Simulation summary

Formula, Symmetry, System, Theory, Remark, Result
trigonal SnGeSb, P-3m1, -, HSE, -, computed band gap Eg 0.00 eV
orthorhombic Sc3Ga2InN6, Amm2, ε_biax = -2% in the (001) plane, r²SCAN, -, hole effective mass (harmonic mean over directions) 0.281 m_e; strain energy per atom 7.601 meV/atom; avg. in-plane stress (+ = tension) -4.742 GPa
orthorhombic MgBa5, Cmmm, -, HISS, -, lowest ω_opt(Γ) (< 0 if imaginary) 22.96 cm-1
Ta3CP, Cmcm, -, GGA-PBEsol, -, computed band gap Eg 0.00 eV
monoclinic C10H16N2O3Te4, C2/c, -, r2SCAN+D3(BJ), -, Te-site bond distance averaged over the first neighbor shell 2.067 Å
monoclinic Sn2Mg2P3Sb, C2, -, GGA-PBEsol, -, hole effective mass (harmonic mean over directions) 0.190 m_e
Zr3TiNb2Ge4, Amm2, -, rev-vdW-DF2, -, density of states within about 0.2 eV of the Fermi energy 0.478 states/eV per atom
cubic Cu4AuGd, F-43m, -, HSE, doubtful, density of states within about 0.2 eV of the Fermi energy 0.387 states/eV per atom; spin polarisation near the Fermi level -25.72 %
tetragonal Zr6Hf2ON, P4/mmm, "P4/mmm site ordering, fraction of unlike pairs = 33%", SevenNet-l3i5 (machine-learned potential), -, energy relative to the Fm-3m ordering 9.102 meV/atom
rhombohedral LaClAt2, R3m, ε_biax = +2% in the (0001) plane, TASK, -, hole effective mass (harmonic mean over directions) 0.658 m_e
rhombohedral TaAuH6, R-3m, -, r²SCAN, -, D_calc 11.43 g/cm³; mean nearest-neighbor separation 1.756 Å; lattice parameter a 3.708 Å; unit-cell edge length c 14.05 Å; H-site bond distance averaged over the first neighbor shell 1.687 Å
trigonal Ni2TiLaGe2, P-3m1, -, SCAN, doubtful: it includes the strain energy of another functional's geometry, formation energy -0.84 eV per atom
triclinic HgCs, P-1, -, DFT-LDA, doubtful: it includes the strain energy of another functional's geometry, formation energy -0.21 eV per atom
cubic Zn5Au, F-43m, -, OFR2, -, volume per atom 14.5 Å^3/atom
orthorhombic Ga2Cu4AgLiS8, Amm2, at p = 15 GPa, optB88-vdW, -, density of states within about 0.4 eV of the Fermi energy 0.508 states/eV per atom
rhombohedral Ni2Ru6Sc3Mg, R3m, same cell size and shape as YSc3Ru6Ni2, GGA-PBEsol, -, density of states within about 0.4 eV of the Fermi energy 0.891 states/eV per atom